tetragonal strontium titanium trioxide (I4/mcm, No. 140), Ru substituting for Ti, total spin moment of 2 μB in the 0 charge state and 1 μB in the -1 charge state / DD-r2SCAN + one-dimensional multiphonon theory with HSE06 coupling (remark: the carrier changes its orbital on the way; depends on the cell's size; may include a distortion of the host itself; from an extrapolated curve; such values missed their lab check badly, and real capture can be far faster) / electron trapping cross-section at 300 K, direct multiphonon mechanism, trap charge 0 before capture 3.5e-15 cm²
N2O adsorbed on Ru(0001) with a precoverage of 9.8 CO nm⁻², periodic surface cell of 1.02 square nanometres / optB88-vdW//rev-vdW-DF2 (remark: the same calculation in rev-vdW-DF2 missed its lab check on clean surfaces) / binding energy to the surface (negative if bound) -0.85 eV
isolated Ir adatom at the A-type step (square microfacet) of Al(111) / GGA-PBEsol (remark: the same calculation in r2SCAN+rVV10 missed its lab check on barriers; the adatom is metastable, as it's lower once it enters or rearranges the surface; it may sink or react before it hops) / terrace hopping barrier, upper terrace 0.285 eV / migration barrier along the step bottom, by hopping 0.885 eV
As atom with a dangling bond and two back bonds to Ga near the boundary between Al2O3 and As-terminated (001) GaAs, 0.7 Å into the GaAs from interface 1, the upper As-terminated (001) face of GaAs against Al2O3, total charge 0, reaction: among the atoms of As• + NH3, a step that breaks As-As, Al-N and N-H and forms As-N, As-H and Al-N / r²SCAN (remark: one path at one site in one model; not checked against measurements) / ΔE_rxn 0.75 eV
zinc-blende gallium monophosphide (F-43m, No. 216), complex formed by Mg substituting for Ga and Cd substituting for Ga, charge -1, spin 1/2, about Cs symmetry, nucleus: P with 3 Ga at 2.33 to 2.35 Å and 1 Cd at 2.52 Å, 3.92 Å from the atom with the most spin / HSE (remark: the isotropic part lacks core polarization) / ³¹P A-tensor principal component of least magnitude 17.2 MHz / ³¹P A-tensor principal component of second-largest magnitude 18.7 MHz / ³¹P principal hyperfine coupling constant (largest in magnitude) 186 MHz
a-In-Zn-O (cation ratio In:Zn = 5:1), O atom (bonded to 4 In; 3.61 Å from the defect) at an O vacancy (charge +2; the missing O was bonded to 4 In; nearest metals In at 2.1 Å, In at 2.4 Å, In at 2.6 Å, In at 3.1 Å and In at 3.1 Å) / HSE06 on r2SCAN geometries (remark: such values missed their lab check; a learned potential made the glass) / ¹⁷O quadrupole coupling C_Q (eQV_zz/h) -3.01 MHz
wurtzite gallium mononitride (P63mc, No. 186), complex formed by a F interstitial and Fe substituting for Ga, total spin moment of 4 μB in the 0 charge state and 5 μB in the -1 charge state / HISS (remark: the same atoms are lower as another defect; such barriers missed their lab check, and real ones can be far lower) / classical barrier to electron trapping by the defect in charge state 0, from configuration-coordinate curves 1.59 eV / Marcus electron-capture barrier, q = 0 2.37 eV / Marcus barrier height for hole trapping at the defect with charge -1 0.02 eV
wurtzite aluminium nitride, complex formed by Ti substituting for Al and Sc substituting for Al, charge 0, spin 1/2, about Cs symmetry, nucleus: N with 2 Al at 1.85 Å, 1 Sc at 2.03 Å and 1 Ti at 2.03 Å, 2.03 Å from the atom with the most spin / PBEsol on HSE06 geometries / isotropic hyperfine parameter A_iso of ¹⁴N -3.56 MHz / axial part b of the ¹⁴N hyperfine interaction (A∥ = a_iso + 2b) 1.59 MHz / quadrupolar coupling constant C_Q for nitrogen-14 -1.05 MHz / spin-up minus spin-down electron count in the atom's Voronoi cell 0.044 electrons
aqueous cleavage of the Si-Si bond of SiH(OH)-SiH2 in the ring SiH(OH)(SiH2)5 (a cluster model of amorphous silicon) by water, alt. to lowest path found, associative mechanism, pure H₂O, 3 additional explicit H₂O / ωB97M-V/SMD//B3LYP-D4 (remark: this method missed its lab check; the vibrations don't confirm a saddle) / Δ‡G at 25 °C (greatest increase from the reactants or any preceding local minimum) 91.6 kJ/mol
bare (001)-oriented monoclinic ZrO2 surface, ordered monolayer of the alcohol C8H18O (R-OH → RO* + H*, R = octyl, H* on a surface anion), 3.73 molecules/nm², 1 per cell / rev-vdW-DF2 (remark: this kind of calculation missed its lab check; such tilts were far too large) / inclination of the molecular tails to the surface normal 50 °
the reaction AlH(CH3)2F* → AlH(CH3)2* + F* on Al/Ru-terminated RuAl(110) / RPBE//rev-vdW-DF2 (remark: this method puts whole depositions too far uphill) / reaction energy at infinite separation of the adsorbed species 0.00 eV
intermediate in the aqueous oxidation of the In-As bond of In(OH)2(H2O)-AsH2 (a cluster model of InAs) by H2O2, 2 further explicit waters, etchant at 1 mol/L, multistep oxidation; at this point: with the bond whole and a new group other than water on the metal / ωB97M-V/SMD//B3LYP-D4 / Wiberg index of the scissile In–As bond to the leaving group 0.96 / partial charge on the central In from IAO population analysis 1.28 e / IAO atomic charge on the departing As atom -0.15 e
monoclinic hafnium(IV) oxide (P21/c, No. 14), complex formed by Si substituting for Hf and Si substituting for Hf, charge -1, spin 1/2, about C1 symmetry, nucleus: O with 1 Si at 1.70 Å and 2 Hf at 2.11 to 2.15 Å, 1.7 Å from the atom with the most spin / DD-PBE0 on HSE06 geometries (remark: this charge is never the stable one) / isotropic ¹⁷O HFCC -29.8 MHz / ¹⁷O dipolar hyperfine coupling T (A∥ = a_iso + 2T) -8.23 MHz / eQV_zz/h at the ¹⁷O nucleus 2.40 MHz / spin-up minus spin-down electron count in the atom's Voronoi cell 0.048 electrons
aqueous oxidation of the Si-H bond of SiH(NH2)2-H (a cluster model of hydrogen-rich nitride or polysilazane) by HO2⁻, multistep oxidation in 1 M etchant with 3 extra explicit solvent waters / ωB97M-V/SMD//B3LYP-D4 (remark: this method missed its lab check; probably overstates the barrier, as another protonated group would leave first; probably too high, as this functional overestimates saddles with a long O-O bond) / Δ‡G at 25 °C (greatest increase from the reactants or any preceding local minimum) 73.4 kJ/mol / log10 of the pseudo-first-order Eyring rate constant per bond in s⁻¹ at 25 °C and 1 mol/L etchant -0.1
the reaction SiH2I2* → SiHI2* + H* on Si-terminated TaSi2(10-12) precovered with 11.8 Si per nm², 1.53 nm² cell / harmonic transition-state theory on RPBE//rev-vdW-DF2 / log10 of the site-normalized backward rate constant in s⁻¹ at unit coverages, 300 °C -1.5 / log10 of the probability of reaction per surface impingement from the gas at 300 °C -10.4
molybdenum hemicarbide (Pbcn, No. 60), interstitial Mg (Mg_i) diffusion, cell edges ordered a < c < b / RPBE on r2SCAN geometries (remark: not checked against measurements) / migration energy along [001] 0.77 eV / 3D migration barrier 1.72 eV / solution energy at the highest saddle point, relative to bulk Mg 6.46 eV